Calculated properties

* Sc₅Co₄Sb in P4/mmm: GGA-PBEsol bulk modulus 106 GPa
* In₃Al₂B₂N₇ in I4mm: TPSS density of states within about 0.4 eV of the Fermi energy 0.143 states/eV per atom
* NbV₅ in P-3m1: HLE17 density of states within about 0.2 eV of the Fermi energy 1.941 states/eV per atom
* Y2CoIr2Ni in C2/m: HISS average volume per atom 16 Å³/atom
* Sc₃Zr₃MnSb₂ in P-62m, at 3 GPa: r²SCAN calculated Eg 0.0 eV
* AgCu2Al4 in R-3m: PET-OMat-S (machine-learned potential) elastic constant C44 35.44 GPa, Poisson's ratio (Hill) 0.341, longitudinal wave velocity of the polycrystalline aggregate 4.980 km s⁻¹, vt (polycrystal) 2.443 km s⁻¹, θD from elastic constants 318.2 K
* CuMn₂InS₄ in I-42m: HSE calculated Eg 2.4 eV
* Cu₃ZnAl₂ in Imma: TM density of states within about 0.4 eV of the Fermi energy 0.188 states/eV per atom
* ordered Sn₀.₅Si₄.₅C in P3m1: HSE (remark: doubtful: it includes the strain energy of another functional's geometry) E_form 0.7 eV atom⁻¹
* KRbSe2O8F2 in P1, -3% biaxial strain in the (010) plane: HSE average volume per atom 17 Å³/atom
* C12H11Cl3CoN6 in P-1: DFT-LDA calculated Eg 0.6 eV
* InSnSb in I4mm: GGA-PBEsol average volume per atom 26 Å³/atom
* FePdS₂ in P-6m2, at 16 GPa: HISS (remark: doubtful) magnetic moment per atom 0.7 Bohr magnetons per atom
* Co₃Ni₂Cu₂ in C2/m: GGA-PBEsol average volume per atom 11 Å³/atom
* YInCl6 in C2/c: PBEsol0 calculated Eg 5.8 eV
* MgAgInSe2S in P1, P1 order with 56% unlike pairs: r²SCAN average volume per atom 26 Å³/atom